Computed values

Formula & Symmetry & System & Method & Remark & Result \\
\hline
trigonal GaInAsBi(11$\bar{2}$0) & P3m1, no. 156 & 4.3 Å film & LDA & - & surface energy 0.43 J/m2 \\
rhombohedral AgInSSe & R3m, no. 160 & arsenic at the sulfur position, 1 in 7 & PBE & doubtful & density of states within about 0.4 eV of the Fermi level 0.286 states/eV per atom \\